Computed values

## ZrPtIn5 in P4/mmm
SOGGA results
density of electronic states g(E) within roughly 0.4 eV on either side of the Fermi level: 0.472 states/eV per atom